| Crystal | Symmetry | System | Functional | ΔE<sub>sub</sub> [eV] |
|---|---|---|---|---|
| Cu<sub>2</sub>CdGeTe<sub>4</sub> | I-42m | Mg substituting for Cu, 1 in 8 | SOGGA | -0.74 |